With r2SCAN+rVV10, we obtain for Sr2AlAsO6 (space group Fm-3m) a net magnetization of 0.00 μB per atom.